{"formula": "wurtzite AlN with hafnium substituted on 6.25% of cation sites and a compensating cation-vacancy concentration of 2.08% of cation sites", "case": "stress-free, single Al44Hf3N48 special quasirandom structure, collective polarization reversal through the hexagonal-BN-like intermediate", "xc": "HSE06 on r2SCAN+rVV10 geometries", "remark": "not checked against measurements", "barrier height for polarization switching [meV per formula unit]": 175.7}
{"formula": "the aqueous cleavage of the B-O bond of [B(OH)3-OSiH3]⁻ (a cluster model of borosilicate glass) by HF2⁻", "case": "3 further explicit waters, etchant at 1 mol/L, dissociative path", "xc": "LC-ωPBE-D3(BJ)/SMD//B3LYP-D4", "remark": "this method missed its lab check; the change with temperature is unreliable; continuum solvation is poor at so high a charge", "log10 of the Eyring rate constant per bond (s⁻¹) at 80 °C and 1 M etchant": 4.3}
{"formula": "polar orthorhombic (Pca21) ZrO2 with Sc on 6.25% of the cation sites and compensating vacancies on 1.56% of the O sites", "case": "(001)-oriented film, ε = +2% (biaxial), one Zr30Sc2O63 special quasirandom structure, monodomain, x1 along the long cell axis, x3 along P referenced to fluorite", "xc": "r2SCAN", "remark": "not checked against measurements", "piezoelectric coefficient e33 [C/m2]": -1.95, "piezoelectric coefficient e31 [C/m2]": -3.13, "piezoelectric coefficient e32 [C/m2]": -2.08, "piezoelectric coefficient e15 [C/m2]": -0.57, "piezoelectric coefficient e24 [C/m2]": 0.51}
{"formula": "ZnInGaO4", "sg": "R3m", "case": "Mg on In's site, ordered model, charge +1, no free-carrier scattering, 1e20 defects/cm³", "xc": "r2SCAN + T-matrix and Boltzmann transport", "remark": "this method missed its lab check on dopants that give free carriers; the real, disordered material conducts heat much less well", "average phonon-defect scattering rate at 0.5 THz due to the mass difference only [ns⁻¹]": 0.0093, "average phonon-defect scattering rate at 1 THz due to the mass difference only [ns⁻¹]": 0.13, "average phonon-defect scattering rate at 1.5 THz due to the mass difference only [ns⁻¹]": 0.67, "average phonon-defect scattering rate at 2 THz due to the mass difference only [ns⁻¹]": 1.5, "average phonon-defect scattering rate at 3 THz due to the mass difference only [ns⁻¹]": 12, "average phonon-defect scattering rate at 4 THz due to the mass difference only [ns⁻¹]": 26}
{"formula": "surface reaction Ru(C2H5)* + O* ⟶ Ru(C2H4)* + OH* on the Ru(10-15) slab", "xc": "optB88-vdW//rev-vdW-DF2", "remark": "the same calculation in rev-vdW-DF2 missed its lab check", "barrier height from the separately adsorbed reactants [eV]": 1.23}
{"formula": "isolated system of one neutral oxygen atom and one neutral silver atom", "case": "lowest electronic state found, interaction energy divided by the bare nuclear Coulomb repulsion", "xc": "scalar-relativistic r2SCAN", "remark": "not checked against measurements", "interatomic screening function at 0.5 Å separation": 0.0701, "interatomic screening function at 0.6 Å separation": 0.0457, "interatomic screening function at 0.7 Å separation": 0.0300, "interatomic screening function at 0.8 Å separation": 0.0202, "interatomic screening function at 0.9 Å separation": 0.0137, "interatomic screening function at 1 Å separation": 0.00921}
{"formula": "wurtzite AlN doped with 16.7% Ga on the cation sites", "case": "cell and ions relaxed to zero stress, one Al40Ga8N48 SQS cell, single ferroelectric domain", "xc": "r2SCAN", "remark": "not checked against measurements", "stiffness coefficient C11 [GPa]": 399, "stiffness coefficient C12 [GPa]": 137, "stiffness coefficient C13 [GPa]": 102, "stiffness coefficient C33 [GPa]": 393, "stiffness coefficient C44 [GPa]": 117}
{"formula": "gas-phase reaction e + CFCl2Br → CFClBr + Cl⁺ + 2e", "xc": "B2GP-PLYP-D3(BJ)//ωB97X-D3(BJ)", "remark": "this method's mean absolute error is over its lab check's limit", "thermochemical onset at 0 K [eV]": 15.97}